According to r²SCAN+rVV10, TiSnO3 (space group P6322, no. 182) has a V/N of 15.2 Å³ per atom.

According to r2SCAN, VRhGa2 (space group P4/nmm, no. 129) has a V/N of 14.0 Å³ per atom.

At the r²SCAN+rVV10 level, KZr2SbTe2 (space group P-3m1) shows a V/N of 29.0 Å³ per atom.

According to r2SCAN, CsHf12B27 (space group P-3m1) has a V/N of 12.6 Å³ per atom.

At the r2SCAN level, LaPdGe (space group I41md, no. 109) shows a V/N of 23.2 Å³ per atom.

According to r²SCAN+rVV10, LiBaTeF (space group P4/nmm, no. 129) has a V/N of 24.4 Å³ per atom.

At the revTPSS level, SrTiN2 (space group P4/nmm, no. 129) shows a V/N of 14.5 Å³ per atom.

According to r2SCAN, Cu2ZnSiTe3S (space group Cm, no. 8) has a V/N of 24.2 Å³ per atom.